Formula	System	Theory	Remark	Integrated absorption intensity A gained per cell, as for one IR line of equal height [km/mol]
(001) face of silicon (2×1 structure, rest of the surface covered with H)	gain peak (mostly the antisymmetric stretch of H bonded to B and Si) in the infrared difference spectrum (after less before, reacting groups only, field normal to the surface, 20 cm-1 line width) of the step B2H6(g) → BH3* + BH3(g) (at the two atoms of one dimer (bare Si and bare Si)), 2.4 nm² cell	r²SCAN+rVV10	not checked against measurements; this method's intensities are noisy on Si and Ge, and weak ones by twofold or more; the product may have lower forms	1.4
AlN(10-10), with one NH2 on each top Al and one H on each top N	gain peak (mostly the antisymmetric C-H stretch of CH3 bonded to C) in the infrared difference spectrum (after less before, reacting groups only, field normal to the surface, 20 cm-1 line width) of the step N-H* + Hf(NEtMe)4 → N-Hf(NEtMe)3* + HNEtMe, 0.9 nm² cell	r²SCAN+rVV10	not checked against measurements; noisy force constants; the product may have lower forms	27
hydroxylated α-Al₂O₃(0001) surface with 15.3 bridging OH groups per nm²	gain peak (mostly the antisymmetric C-H stretch of CH3 bonded to Si) in the infrared difference spectrum (after less before, reacting groups only, field normal to the surface, 20 cm-1 line width) of the step O-H* + SiMe3(NMe2) → O-SiMe3* + HNMe2, 1.4 nm² cell	r²SCAN+rVV10	not checked against measurements; the product may have lower forms	22
pristine β-Si₃N₄(0001)	gain peak (mostly the antisymmetric C-H stretch of CH3 bonded to C) in the infrared difference spectrum (after less before, reacting groups only, field normal to the surface, 20 cm-1 line width) of the step Hf(NEtMe)4 → Hf(NEtMe)3* + NEtMe*, 1.5 nm² cell	r²SCAN+rVV10	not checked against measurements; the product may have lower forms	16
low-cristobalite SiO₂(101) (single-silanol coverage: 4.9 nm⁻²)	gain peak (mostly the O-H stretch of hydrogen-bonded OH bonded to Si) in the infrared difference spectrum (after less before, reacting groups only, field normal to the surface, 20 cm-1 line width) of the step O-H* + Hf(NEtMe)4 → O-Hf(NEtMe)3* + HNEtMe, 1.6 nm² cell	r²SCAN+rVV10	not checked against measurements; the product may have lower forms	590
clean Ru(0001) surface	gain peak (mostly the C-H stretch of CH3 bonded to N; the 2nd highest in wavenumber of 4 such) in the infrared difference spectrum (after less before, reacting groups only, field normal to the surface, 20 cm-1 line width) of the step Hf(NMe2)4 → Hf(NMe2)3* + NMe2*, 1.0 nm² cell	r²SCAN+rVV10	not checked against measurements; the product may have lower forms	44
OH/H-terminated Ge(100)-(2×1) (one of each per dimer, all OH on the same side of the dimer row)	gain peak (mostly the symmetric C-H stretch of CH3 bonded to N) in the infrared difference spectrum (after less before, reacting groups only, field normal to the surface, 20 cm-1 line width) of the step O-H* + Hf(NEtMe)4 → O-Hf(NEtMe)3* + HNEtMe, 1.3 nm² cell	r²SCAN+rVV10	not checked against measurements; this method's intensities are noisy on Si and Ge, and weak ones by twofold or more; the product may have lower forms	150
hydroxylated m-HfO₂(1̄11) with 2.3 terminal and 2.3 bridging OH groups per nm²	gain peak (mostly the symmetric C-O stretch of O bonded to C and Hf) in the infrared difference spectrum (after less before, reacting groups only, field normal to the surface, 20 cm-1 line width) of the step OH* + CF3COOH → O2CCF3* + H2O, 1.3 nm² cell	r²SCAN+rVV10	not checked against measurements; the product may have lower forms	37
Si₀.₅Ge₀.₅(001) slab with 2×1 reconstruction and H passivation of the remaining surface sites	gain peak (mostly the symmetric Si-H stretch of SiH3 bonded to Si) in the infrared difference spectrum (after less before, reacting groups only, field normal to the surface, 20 cm-1 line width) of the step Si2H6(g) → SiH3* + SiH3* (at the two atoms of one dimer (bare Si and bare Si)), 2.5 nm² cell	r²SCAN+rVV10	not checked against measurements; this method's intensities are noisy on Si and Ge, and weak ones by twofold or more; the product may have lower forms	42
clean Cu(111) surface	gain peak (mostly the C-C stretch of CH bonded to two C) in the infrared difference spectrum (after less before, reacting groups only, field normal to the surface, 20 cm-1 line width) of the step aniline → NHPh* + H* (aniline dissociates at a bond to H), 0.9 nm² cell	r²SCAN+rVV10	not checked against measurements; the product may have lower forms	2.1